Computed values

Compound  Symmetry  Theory  Result
CuPtTe4  P2/m  r²SCAN+rVV10  field gradient Vzz (Cu) 0.96 ×10²¹ V/m²; field gradient's asymmetry (Cu) 0.53; quadrupole coupling size (Cu) 5.13 MHz; highest NQR line (Cu) 2.68 MHz
PuRuB2  Pnma, orthorhombic  DFT-r2SCAN  field gradient Vzz (Ru) 10.9 ×10²¹ V/m²; field gradient's asymmetry (Ru) 0.39; quadrupole coupling size (Ru) 121 MHz; highest NQR line (Ru) 35.4 MHz; field gradient Vzz (B) 0.36 ×10²¹ V/m²; field gradient's asymmetry (B) 0.48
Ca5Cu  P4/mmm  DFT-r2SCAN  field gradient Vzz (Cu) 0.23 ×10²¹ V/m²; field gradient's asymmetry (Cu) 0.00; quadrupole coupling size (Cu) 1.25 MHz; highest NQR line (Cu) 0.623 MHz
PbGa2Br4  Cmmm, orthorhombic  r²SCAN+rVV10  field gradient Vzz (Pb) 2.84 ×10²¹ V/m²; field gradient's asymmetry (Pb) 0.61; field gradient Vzz (Ga) 0.45 ×10²¹ V/m²; field gradient's asymmetry (Ga) 0.24; quadrupole coupling size (Ga) 1.85 MHz; highest NQR line (Ga) 0.932 MHz
HfMo2Ga2  P4/mbm  DFT-r2SCAN  field gradient Vzz (Hf) -5.57 ×10²¹ V/m²; field gradient's asymmetry (Hf) 0.00; quadrupole coupling size (Hf) 454 MHz; highest NQR line (Hf) 97.2 MHz; field gradient Vzz (Mo) -5.82 ×10²¹ V/m²; field gradient's asymmetry (Mo) 0.46
C6H5Cl2NaO4S  P21/c, monoclinic  r²SCAN+rVV10  field gradient Vzz (Na) 0.82 ×10²¹ V/m²; field gradient's asymmetry (Na) 0.68; quadrupole coupling size (Na) 2.05 MHz; highest NQR line (Na) 1.10 MHz; field gradient Vzz (S) -0.78 ×10²¹ V/m²; field gradient's asymmetry (S) 0.31
La3Pt2Cu2Si4  Immm, orthorhombic  DFT-r2SCAN  field gradient Vzz (Cu) 5.75 ×10²¹ V/m²; field gradient's asymmetry (Cu) 0.38; quadrupole coupling size (Cu) 30.6 MHz; highest NQR line (Cu) 15.6 MHz
TlInICl  R3m  r²SCAN+rVV10  field gradient Vzz (Tl) -4.98 ×10²¹ V/m²; field gradient's asymmetry (Tl) 0.00; field gradient Vzz (In) -0.98 ×10²¹ V/m²; field gradient's asymmetry (In) 0.00; quadrupole coupling size (In) 18.3 MHz; highest NQR line (In) 3.04 MHz
SrGdCuTe2S  Cmcm, orthorhombic  r²SCAN+rVV10  field gradient Vzz (Sr) -0.65 ×10²¹ V/m²; field gradient's asymmetry (Sr) 0.93; quadrupole coupling size (Sr) 4.81 MHz; highest NQR line (Sr) 0.743 MHz; field gradient Vzz (Gd) -3.71 ×10²¹ V/m²; field gradient's asymmetry (Gd) 0.43
MgFeRh4Al2  P4/mmm, tetragonal  DFT-r2SCAN  field gradient Vzz (Rh) 0.33 ×10²¹ V/m²; field gradient's asymmetry (Rh) 0.98
α-calcium tetrahydroborate  Fddd, orthorhombic  DFT-r2SCAN  field gradient Vzz (Ca) -0.79 ×10²¹ V/m²; field gradient's asymmetry (Ca) 0.52; quadrupole coupling size (Ca) 0.779 MHz; highest NQR line (Ca) 0.162 MHz; field gradient Vzz (B) -0.24 ×10²¹ V/m²; field gradient's asymmetry (B) 0.82
CuGeON  Pmc21, orthorhombic  DFT-r2SCAN  field gradient Vzz (Cu) -10.9 ×10²¹ V/m²; field gradient's asymmetry (Cu) 0.54; quadrupole coupling size (Cu) 57.9 MHz; highest NQR line (Cu) 30.3 MHz; field gradient Vzz (Ge) -5.20 ×10²¹ V/m²; field gradient's asymmetry (Ge) 0.70
CsBaNpO4  I4mm, tetragonal  r²SCAN+U  field gradient Vzz (Cs) -2.98 ×10²¹ V/m²; field gradient's asymmetry (Cs) 0.09; quadrupole coupling size (Cs) 0.247 MHz; highest NQR line (Cs) 0.053 MHz; field gradient Vzz (Ba) -2.57 ×10²¹ V/m²; field gradient's asymmetry (Ba) 0.01
LaCo2Al10  Cmcm, orthorhombic  DFT-r2SCAN  field gradient Vzz (La) -0.61 ×10²¹ V/m²; field gradient's asymmetry (La) 0.46; quadrupole coupling size (La) 3.03 MHz; highest NQR line (La) 0.634 MHz; field gradient Vzz (Co) 0.88 ×10²¹ V/m²; field gradient's asymmetry (Co) 0.93
Rb2AgSbCl6  P21/c  r²SCAN+rVV10  field gradient Vzz (Sb) -0.51 ×10²¹ V/m²; field gradient's asymmetry (Sb) 0.84; quadrupole coupling size (Sb) 6.74 MHz; highest NQR line (Sb) 1.83 MHz
La2Ni16In  R3m  DFT-r2SCAN  field gradient Vzz (In) 3.75 ×10²¹ V/m²; field gradient's asymmetry (In) 0.00; quadrupole coupling size (In) 70.1 MHz; highest NQR line (In) 11.7 MHz
NaScIn2I6  R3, rhombohedral  r²SCAN+rVV10  field gradient Vzz (Na) 0.161 ×10²¹ V/m²; field gradient's asymmetry (Na) 0.00; quadrupole coupling size (Na) 0.405 MHz; highest NQR line (Na) 0.202 MHz; field gradient Vzz (Sc) 0.151 ×10²¹ V/m²; field gradient's asymmetry (Sc) 0.00
Y2MgNi3Ge4  P-4m2  DFT-r2SCAN  field gradient Vzz (Y) 3.58 ×10²¹ V/m²; field gradient's asymmetry (Y) 0.09; field gradient Vzz (Mg) -0.31 ×10²¹ V/m²; field gradient's asymmetry (Mg) 0.00; quadrupole coupling size (Mg) 1.51 MHz; highest NQR line (Mg) 0.453 MHz
LuGa(BO3)2  R-3, rhombohedral  DFT-r2SCAN  field gradient Vzz (O) -7.02 ×10²¹ V/m²; field gradient's asymmetry (O) 0.77; quadrupole coupling size (O) 4.34 MHz; highest NQR line (O) 1.19 MHz
Ca6Ge2NF  Fm-3m, cubic  DFT-r2SCAN  field gradient Vzz (Ca) -2.85 ×10²¹ V/m²; field gradient's asymmetry (Ca) 0.00; quadrupole coupling size (Ca) 2.81 MHz; highest NQR line (Ca) 0.602 MHz; field gradient Vzz (Ge) 0.00 ×10²¹ V/m²; field gradient Vzz (N) 0.00 ×10²¹ V/m²
La2Pd4BiAs3  P-4m2, tetragonal  DFT-r2SCAN  field gradient Vzz (La) 3.63 ×10²¹ V/m²; field gradient's asymmetry (La) 0.15; quadrupole coupling size (La) 18.1 MHz; highest NQR line (La) 3.87 MHz; field gradient Vzz (Bi) -53.4 ×10²¹ V/m²; field gradient's asymmetry (Bi) 0.00
MnNi6Zn3  P21/m, monoclinic  DFT-r2SCAN  field gradient Vzz (Mn) -0.30 ×10²¹ V/m²; field gradient's asymmetry (Mn) 0.96; quadrupole coupling size (Mn) 2.38 MHz; highest NQR line (Mn) 0.633 MHz
Ce6O5N  C2/m  DFT-r2SCAN  field gradient Vzz (N) -0.07 ×10²¹ V/m²; field gradient's asymmetry (N) 0.43; quadrupole coupling size (N) 0.036 MHz; highest NQR line (N) 0.031 MHz
BaCa2Au2  Cmc21, orthorhombic  DFT-r2SCAN  field gradient Vzz (Ba) -5.61 ×10²¹ V/m²; field gradient's asymmetry (Ba) 0.52; quadrupole coupling size (Ba) 32.0 MHz; highest NQR line (Ba) 16.7 MHz